DFT results

r2SCAN+rVV10 predicts that Y$_4$BeI$_5$ (C2/m, No. 12) has a V$_{zz}$(Be) of 0.33 ×10²¹ V/m², a Be quadrupolar asymmetry parameter η$_Q$ of 0.28, an absolute value of the nuclear quadrupole coupling constant of beryllium of 0.424 MHz and a highest pure quadrupole resonance frequency of beryllium of 0.215 MHz.
DFT-r2SCAN predicts that TlAsF$_6$ (thallium hexafluoroarsenate) (R$\bar{3}$, No. 148) has a V$_{zz}$(F) of 19.6 ×10²¹ V/m² and a F quadrupolar asymmetry parameter η$_Q$ of 0.08.
r2SCAN+rVV10 gives (H3O)Ag(HSO4)2 (P21/c) a V$_{zz}$(Ag) of 5.07 ×10²¹ V/m² and an Ag quadrupolar asymmetry parameter η$_Q$ of 0.67.
DFT-r2SCAN gives SrScSi$_4$ (Pbam, No. 55) a V$_{zz}$(Sr) of 0.46 ×10²¹ V/m², a Sr quadrupolar asymmetry parameter η$_Q$ of 0.02, an absolute value of the nuclear quadrupole coupling constant of strontium of 3.39 MHz, a highest pure quadrupole resonance frequency of strontium of 0.565 MHz, a V$_{zz}$(Sc) of -0.81 ×10²¹ V/m² and a Sc quadrupolar asymmetry parameter η$_Q$ of 0.11.
DFT-r2SCAN predicts that ZrTa$_3$Co$_2$ (Fmm2, No. 42) has a V$_{zz}$(Zr) of 9.57 ×10²¹ V/m², a Zr quadrupolar asymmetry parameter η$_Q$ of 0.47, an absolute value of the nuclear quadrupole coupling constant of zirconium of 40.7 MHz, a highest pure quadrupole resonance frequency of zirconium of 11.8 MHz, a V$_{zz}$(Co) of 1.57 ×10²¹ V/m² and a Co quadrupolar asymmetry parameter η$_Q$ of 0.35.
r2SCAN+rVV10 gives BaCuBiSb (P4/nmm, No. 129) a V$_{zz}$(Ba) of -0.48 ×10²¹ V/m², a Ba quadrupolar asymmetry parameter η$_Q$ of 0.00, an absolute value of the nuclear quadrupole coupling constant of barium of 2.71 MHz, a highest pure quadrupole resonance frequency of barium of 1.36 MHz, a V$_{zz}$(Cu) of -0.65 ×10²¹ V/m² and a Cu quadrupolar asymmetry parameter η$_Q$ of 0.00.
DFT-r2SCAN gives MgRh$_2$Ge$_2$ (I4/mmm, No. 139) a V$_{zz}$(Mg) of -0.82 ×10²¹ V/m², a Mg quadrupolar asymmetry parameter η$_Q$ of 0.00, an absolute value of the nuclear quadrupole coupling constant of magnesium of 3.92 MHz, a highest pure quadrupole resonance frequency of magnesium of 1.18 MHz, a V$_{zz}$(Rh) of 0.41 ×10²¹ V/m² and a Rh quadrupolar asymmetry parameter η$_Q$ of 0.00.
r2SCAN+U gives KCrCl2F (P4/mmm) a V$_{zz}$(F) of 11.5 ×10²¹ V/m² and a F quadrupolar asymmetry parameter η$_Q$ of 0.00.
r2SCAN+rVV10 gives CaLa$_2$GaN (P4/mmm, No. 123) a V$_{zz}$(N) of 1.65 ×10²¹ V/m², a N quadrupolar asymmetry parameter η$_Q$ of 0.00, an absolute value of the nuclear quadrupole coupling constant of nitrogen of 0.818 MHz and a highest pure quadrupole resonance frequency of nitrogen of 0.613 MHz.
DFT-r2SCAN predicts that Ti$_8$CrGa$_2$ (Immm, No. 71) has a V$_{zz}$(Cr) of -6.06 ×10²¹ V/m², a Cr quadrupolar asymmetry parameter η$_Q$ of 0.62, an absolute value of the nuclear quadrupole coupling constant of chromium of 22.0 MHz, a highest pure quadrupole resonance frequency of chromium of 11.7 MHz, a V$_{zz}$(Ga) of 2.36 ×10²¹ V/m² and a Ga quadrupolar asymmetry parameter η$_Q$ of 0.68.
DFT-r2SCAN gives La$_2$Co$_2$Ge$_2$C (C2/m, No. 12) a V$_{zz}$(C) of -2.85 ×10²¹ V/m² and a C quadrupolar asymmetry parameter η$_Q$ of 0.12.
DFT-r2SCAN gives SrYAgS3 (Cmcm) a V$_{zz}$(Y) of 3.34 ×10²¹ V/m² and an Y quadrupolar asymmetry parameter η$_Q$ of 0.30.
DFT-r2SCAN gives Al$_2$B$_{12}$H$_{12}$ (Fm$\bar{3}$, No. 202) a V$_{zz}$(Al) of 0.00 ×10²¹ V/m², a V$_{zz}$(B) of -0.75 ×10²¹ V/m², a B quadrupolar asymmetry parameter η$_Q$ of 0.15, an absolute value of the nuclear quadrupole coupling constant of boron of 0.733 MHz, a highest pure quadrupole resonance frequency of boron of 0.368 MHz and a V$_{zz}$(H) of 1.94 ×10²¹ V/m².
DFT-r2SCAN gives Er$_3$CuSnS$_7$ (P6$_3$, No. 173) a V$_{zz}$(Cu) of 9.98 ×10²¹ V/m², a Cu quadrupolar asymmetry parameter η$_Q$ of 0.00, an absolute value of the nuclear quadrupole coupling constant of copper of 53.1 MHz, a highest pure quadrupole resonance frequency of copper of 26.5 MHz, a V$_{zz}$(Sn) of -3.56 ×10²¹ V/m² and a Sn quadrupolar asymmetry parameter η$_Q$ of 0.00.
DFT-r2SCAN gives MgRuSi (I4mm, No. 107) a V$_{zz}$(Mg) of -1.05 ×10²¹ V/m², a Mg quadrupolar asymmetry parameter η$_Q$ of 0.00, an absolute value of the nuclear quadrupole coupling constant of magnesium of 5.03 MHz, a highest pure quadrupole resonance frequency of magnesium of 1.51 MHz, a V$_{zz}$(Ru) of -1.88 ×10²¹ V/m² and a Ru quadrupolar asymmetry parameter η$_Q$ of 0.00.
DFT-r2SCAN gives ThOs$_2$Ge$_2$ (I4/mmm, No. 139) a V$_{zz}$(Th) of -37.0 ×10²¹ V/m², a Th quadrupolar asymmetry parameter η$_Q$ of 0.00, an absolute value of the nuclear quadrupole coupling constant of thorium of 2786 MHz, a highest pure quadrupole resonance frequency of thorium of 836 MHz, a V$_{zz}$(Ge) of 5.73 ×10²¹ V/m² and a Ge quadrupolar asymmetry parameter η$_Q$ of 0.00.